Computed values

Task: estimate the rev-vdW-DF2 result for surface-bound SiHF on silicon-terminated NbSi2(10-12) (remark: the surface itself rearranges).
Answer: minimum Si(ads)-Si(surf) bond distance 2.45 Å, d_min(Si–Nb), adsorbate Si to surface Nb 2.57 Å, d_min(H–Nb), adsorbate H to surface Nb 1.98 Å, F–Si bond distance in the adsorbate 1.61 Å and Si–H bond distance in the adsorbate 1.62 Å